First-principles data

I-42d AgAlTe2(110) on P21/m HfS3(001) by r²SCAN+rVV10 → ideal work of separation (W$_{sep}$) 0.20 J/m2, shortest distance across the interface 3.63 angstrom, interfacial dipole energy 0.02 eV
V2C on H-terminated diamond(111) by DFT-r2SCAN → areal energy density of the interface 2.45 J/m2
HfO$_{2}$ with a crystalline Al$_{3}$W overlayer, with 4.5 O/nm² at the interface by DFT-r2SCAN (remark: a learned potential made the glass) → vacuum WF of the gate electrode with the dielectric removed 4.539 eV, work of separation with slabs frozen at the interface geometry 2.712 J/m2
Fd$\bar{3}$m Gd$_{2}$Sn$_{2}$O$_{7}$ (110) deposited on F$\bar{4}$3m LiAlSi (110) by r²SCAN+rVV10 → ideal work of separation (W$_{sep}$) 1.22 J/m2, shortest distance across the interface 1.74 angstrom, interfacial dipole energy -0.96 eV